First-principles data

Within r2SCAN with HSE06 band edges, a ZrGe₂/BP(001) stack (remark: this method failed a lab check: a barrier's change between two contacts on one III–V crystal; this method failed a lab check: a barrier's change between two nitrides or other such compounds on Si or Ge) is found to have an n-type Schottky barrier height of 1.39 eV and a p-type Schottky barrier height of 0.561 eV.
Within r2SCAN+rVV10 with HSE06 band edges, the Pnnm CuSe₂(010)/F4̄3m ZnS(100) interface (remark: this method failed a lab check: a barrier's change between two metals on one substrate) is found to have an n-type Schottky barrier height of 2.87 eV and a p-type Schottky barrier height of 0.536 eV.
Within r2SCAN+rVV10 with HSE06 band edges, the Fm3̄m Pt(100)/Fm3̄m CaS(100) interface (remark: this method failed a lab check: a barrier's change between two metals on one substrate) is found to have an n-type Schottky barrier height of 1.38 eV and a p-type Schottky barrier height of 2.02 eV.
the RuO₂(110)–1L HfS₂ interface was studied in r2SCAN+rVV10 with HSE06 band edges (remark: this method failed a lab check: a barrier's change between two contacts, against spectra), where its n-type Schottky barrier height equals 0.636 eV and its p-type Schottky barrier height equals 1.42 eV.
Within r2SCAN+rVV10 with HSE06 band edges, the Au(110)–1L MoSe₂ interface (remark: this method failed a lab check: a barrier's change between two contacts, against spectra) is found to have an n-type Schottky barrier height of 0.570 eV and a p-type Schottky barrier height of 1.24 eV.
the Fm3̄m ScSb(100)/Fm3̄m MgO(100) interface was studied in r2SCAN+rVV10 with HSE06 band edges (remark: this method failed a lab check: a barrier's change between two metals on one substrate), where its n-type Schottky barrier height equals 2.60 eV and its p-type Schottky barrier height equals 4.09 eV.
Within r2SCAN+rVV10 with HSE06 band edges, the Pm3̄m LaZn(110)/F4̄3m BP(110) interface (remark: this method failed a lab check: a barrier's change between two metals on one substrate) is found to have an n-type Schottky barrier height of 1.38 eV and a p-type Schottky barrier height of 0.570 eV.
a Mo/CdTe(110) stack was studied in r2SCAN with HSE06 band edges (remark: this method failed a lab check: a barrier's change between two contacts on one III–V crystal; this method failed a lab check: a barrier's change between two nitrides or other such compounds on Si or Ge), where its n-type Schottky barrier height equals -0.0105 eV and its p-type Schottky barrier height equals 1.25 eV. In experiments on Mo on CdTe, the Schottky barrier for holes is 0.51 eV (film, back contact of CdTe solar cell, highest value found, J-V-T).
the Td-WTe₂–1L SnSe interface was studied in r2SCAN+rVV10 with HSE06 band edges (remark: this method failed a lab check: a barrier's change between two contacts, against spectra), where its n-type Schottky barrier height equals 1.36 eV and its p-type Schottky barrier height equals 0.187 eV.
Within r2SCAN with HSE06 band edges, a Hf/InGaAs₂(001) stack (remark: this method failed a lab check: a barrier's change between two contacts on one III–V crystal; this method failed a lab check: a barrier's change between two nitrides or other such compounds on Si or Ge) is found to have an n-type Schottky barrier height of -0.156 eV and a p-type Schottky barrier height of 0.675 eV.
Fm-3m Pt(111) on F-43m ZnTe(110), fit 2 was studied in r2SCAN+rVV10 with HSE06 band edges (remark: this method failed a lab check: a barrier's change between two metals on one substrate), where its n-type Schottky barrier height equals 0.955 eV and its p-type Schottky barrier height equals 1.08 eV.
the Fm3̄m Ag(100)/Im3̄ IrAs₃(100) interface was studied in r2SCAN+rVV10 with HSE06 band edges (remark: this method failed a lab check: a barrier's change between two metals on one substrate), where its n-type Schottky barrier height equals 0.995 eV and its p-type Schottky barrier height equals -0.267 eV.
Im-3m Mo(110) on Pm-3m LaAlO3(110) was studied in r2SCAN+rVV10 with HSE06 band edges (remark: this method failed a lab check: a barrier's change between two metals on one substrate), where its n-type Schottky barrier height equals 1.01 eV and its p-type Schottky barrier height equals 3.86 eV.
Within r2SCAN+rVV10 with HSE06 band edges, Co(0001) in contact with Pb-ended PbTiO₃(100) is found to have an n-type Schottky barrier height of 1.02 eV.
the Pm3̄m LuPd(110)/P4̄m2 Si₃Ge(112) [diamond structure (110)] interface was studied in r2SCAN+rVV10 with HSE06 band edges (remark: this method failed a lab check: a barrier's change between two metals on one substrate), where its n-type Schottky barrier height equals 0.443 eV and its p-type Schottky barrier height equals 0.382 eV.
the Pm3̄m RuAl(110)/Fd3̄m ZnGa₂O₄(110) interface was studied in r2SCAN+rVV10 with HSE06 band edges (remark: this method failed a lab check: a barrier's change between two metals on one substrate), where its n-type Schottky barrier height equals 0.728 eV and its p-type Schottky barrier height equals 3.69 eV.
the I4₁/amd Sn(110)/Fm3̄m MgO(100) interface, fit 2 was studied in r2SCAN+rVV10 with HSE06 band edges (remark: this method failed a lab check: a barrier's change between two metals on one substrate), where its n-type Schottky barrier height equals 4.24 eV and its p-type Schottky barrier height equals 2.46 eV.
Fm-3m YH2(111) on P21/c LaVO4(010) was studied in r2SCAN+rVV10 with HSE06 band edges (remark: this method failed a lab check: a barrier's change between two metals on one substrate), where its n-type Schottky barrier height equals 0.623 eV and its p-type Schottky barrier height equals 4.50 eV.
Within r2SCAN+rVV10 with HSE06 band edges, the Im3̄m Fe(100)/Fm3̄m KBr(100) interface (remark: this method failed a lab check: a barrier's change between two metals on one substrate) is found to have an n-type Schottky barrier height of 1.45 eV and a p-type Schottky barrier height of 4.07 eV.
the C2/m Nb₆C₅(021)/P6₃/mmc BN(0001) interface was studied in r2SCAN+rVV10 with HSE06 band edges (remark: this method failed a lab check: a barrier's change between two metals on one substrate), where its n-type Schottky barrier height equals 1.59 eV and its p-type Schottky barrier height equals 3.92 eV.
Within r2SCAN with HSE06 band edges, SrSi on SiGe(001) is found to have an n-type Schottky barrier height of 0.680 eV and a p-type Schottky barrier height of 0.354 eV.
Within r2SCAN+rVV10 with HSE06 band edges, the Fm3̄m Al(111)/P3̄m1 MgI₂(0001) interface (remark: this method failed a lab check: a barrier's change between two metals on one substrate) is found to have an n-type Schottky barrier height of 1.26 eV and a p-type Schottky barrier height of 2.88 eV.
Within r2SCAN+rVV10 with HSE06 band edges, Fm-3m TaC(100) on Ia-3 In2O3(100) (remark: this method failed a lab check: a barrier's change between two metals on one substrate) is found to have an n-type Schottky barrier height of -0.111 eV and a p-type Schottky barrier height of 2.71 eV.
I4/mmm In(110) on Fm-3m RbBr(100) was studied in r2SCAN+rVV10 with HSE06 band edges (remark: this method failed a lab check: a barrier's change between two metals on one substrate), where its n-type Schottky barrier height equals 2.50 eV and its p-type Schottky barrier height equals 2.86 eV.
Within r2SCAN+rVV10 with HSE06 band edges, the Im3̄m Ta(110)/Fd3̄m Ge(100) interface, fit 3 (remark: this method failed a lab check: a barrier's change between two metals on one substrate) is found to have an n-type Schottky barrier height of 0.579 eV and a p-type Schottky barrier height of 0.0923 eV. As measured, Ta on Ge has a Schottky barrier for electrons of 0.552 eV (n-type, sputtered, no nitrogen).
Pnma Ni3B(001) on P63mc GaN(10-10) was studied in r2SCAN+rVV10 with HSE06 band edges (remark: this method failed a lab check: a barrier's change between two metals on one substrate), where its n-type Schottky barrier height equals 0.909 eV and its p-type Schottky barrier height equals 2.29 eV.
Within r2SCAN+rVV10 with HSE06 band edges, Fddd TiSi2(111) on P41212 TeO2(101) (remark: this method failed a lab check: a barrier's change between two metals on one substrate) is found to have an n-type Schottky barrier height of 1.71 eV and a p-type Schottky barrier height of 2.42 eV.
the I4/mmm In(101)/P3̄c1 Mg₄Nb₂O₉(0001) interface was studied in r2SCAN+rVV10 with HSE06 band edges (remark: this method failed a lab check: a barrier's change between two metals on one substrate), where its n-type Schottky barrier height equals 1.89 eV and its p-type Schottky barrier height equals 3.36 eV.
Within r2SCAN+rVV10 with HSE06 band edges, the Fm3̄m Ir(111)/R3̄m B₆P(101̄1) interface, fit 2 (remark: this method failed a lab check: a barrier's change between two metals on one substrate) is found to have an n-type Schottky barrier height of 1.74 eV and a p-type Schottky barrier height of 1.46 eV.
P63/mmc Zr2InN(0001) on P-3m1 CaO2H2(0001) was studied in r2SCAN+rVV10 with HSE06 band edges (remark: this method failed a lab check: a barrier's change between two metals on one substrate), where its n-type Schottky barrier height equals 1.52 eV and its p-type Schottky barrier height equals 4.62 eV.
Within r2SCAN+rVV10 with HSE06 band edges, the P6₃/mmc WB₂(0001)/4H SiC(101̄0) interface, fit 3 (remark: this method failed a lab check: a barrier's change between two metals on one substrate) is found to have an n-type Schottky barrier height of 1.68 eV and a p-type Schottky barrier height of 1.46 eV.
monolayer GaSe on graphite was studied in r2SCAN+rVV10 with HSE06 band edges (remark: this method failed a lab check: a barrier's change between two contacts, against spectra), where its n-type Schottky barrier height equals 1.21 eV and its p-type Schottky barrier height equals 1.78 eV.